First-principles data

DFT (LDA) gives ordered ScTa$_{0.5}$Nb$_{0.5}$O$_{4}$ (space group P2) (superlattice period 1 + 1) (remark: doubtful) an average distance from each atom to its closest neighbor of 1.922 Å.